Calculated properties

Within r2SCAN+SOC, a CeRu2P2(100) slab [I4/mmm] (6.0-Å-thick slab) (remark: doubtful: the cell's symmetry or starting geometry may have kept it from a lower structure) is found to have a work function of 4.11 eV. a Hf2Ta3(001) slab [C2/m] (11.6-Å-thick slab) was studied in PBEsol, where its work function equals 3.46 eV. Within LDA, the (10-10) surface of CuIn6Sb2 [P-62m] (6.8 Å film) is found to have a work function of 4.32 eV. a MgRhPdZn(110) slab [F-43m] (4.3-Å-thick slab) was studied in vdW-DF-C09, where its work function equals 4.11 eV. a La2PdAs(110) slab [Cmcm] (8.1-Å-thick slab) was studied in vdW-DF-cx, where its work function equals 1.87 eV. Within r2SCAN, a PdNiSn2(10-10) slab [P-3m1] (10.4-Å-thick slab) is found to have a work function of 4.42 eV. A (010) film of Ca3PdCu (about 8 Å thick (on the ordered crystal's own axes), with Ba for the outermost Ca) was studied in r2SCAN, where its work function equals 2.39 eV. A (001) film of AuIn (roughly 13 Å in thickness, outermost In sites occupied by Sn) was studied in HISS+SOC, where its work function equals 4.62 eV. Within PBEsol, a Ti4FeRh(101) slab [P4/mmm] (11.4-Å-thick slab) is found to have a work function of 3.38 eV. Within mTASK, a L12 Pt3Sn(111) slab [Pm-3m] (4.6-Å-thick slab) is found to have a work function of 4.76 eV. a Mo5Pt4(110) slab [I4/mmm] (11.8-Å-thick slab) was studied in r2SCAN+SOC, where its work function equals 4.52 eV. Within BLYP, a (010) film of La2C2O (~9 Å thick, indexed on the ordered crystal's axes, outermost C replaced by B) is found to have a work function of 2.60 eV.